{"compound": "trigonal MgH6Cu3O6Cl2", "space_group": "#164", "system": "F_O center, 1 out of 18", "method": "N12", "computed energy gap between occupied and unoccupied states [eV]": 0.268}
{"compound": "MgV2O5", "space_group": "Cmcm", "method": "DD-RSH-CAM", "computed energy gap between occupied and unoccupied states [eV]": 6.013, "maximum site-projected spin moment [Bohr magnetons]": 0.830}